crystal, space group, method, volume [Å³/atom]
GdWB3, P2_1/m, DFT-PBE, 11.7
RuSi2P4, P1, DFT (r2SCAN), 16.3